Calculated properties

Crystal; Symmetry; Case; Functional; Result
MgHgZn2Se4; I-42m; -; r²SCAN+rVV10; "mass per unit volume 5.62 g/cm³; formation energy with respect to competing phases 29 meV per atom; cohesive energy (E_coh) 2.91 eV per atom"
BaZr2GeO; P4/nmm; (001) surface; r2SCAN; E_vac − EF 2.90 eV
HfGe (001) surface; Pnma; -; the study of adsorption in HSE06+D4 (starting from r²SCAN's structures); "adsorption energy of hydrogen from HSE06 with the D4 dispersion correction -0.09 eV; adsorption energy of nitrogen from HSE06 with the D4 dispersion correction -0.73 eV; HSE06+D4 adsorption energy difference (H minus N) 0.64 eV"
Ti2TaB6; P6/mmm; (10-11) surface; r2SCAN; surface energy γ 3.23 J/m2
BaMg2CdGa2Ge2O10F2; C2; carriers: electrons; HSE06 with spin-orbit coupling where it matters, over all directions; effective mass of electrons 0.41 mₑ
K2Pt8P; Amm2; -; PBEsol; cell volume per atom 18.1 Å^3/atom
B2AsP (114) surface; P-4m2; -; r2SCAN; ionization energy 5.54 eV
Sr6Ru5O18; P21/c; -; r2SCAN; cell volume per atom 12.5 Å^3/atom